First-principles data

Q: What does r2SCAN give for Ru4HfY3 (R-3m, rhombohedral)?
A: The atomic volume is 18.7 Å³ per atom.